DFT results

- PdBaC3 in No. 191: PBEsol formation energy -0.3 eV atom⁻¹
- SrCaTi2O6 in Ama2: r2SCAN+rVV10 formation energy -3.5 eV atom⁻¹
- PbCaSr in No. 194: r2SCAN magnetization M 0.0 μB/atom
- CsCu3O2 in P-3m1: HSE06 calculated VBM–CBM gap 2.7 eV